Li$_4$CoF$_7$ in F$\bar{4}$3m, (001) biaxial strain, ε = +1.5%
functional: GGA-PBE
remark: doubtful: the cells may differ in a second way, such as a distortion that only some of them made, so their differences needn't come from the stated change
energy relative to the unstrained structure: -4.937 meV atom⁻¹
mean in-plane stress σ$_∥$ (positive = tensile): 0.378 GPa

Mg5Zn2O7 in I4/mmm
functional: GGA-PBE
m$_e$*: 0.30 m0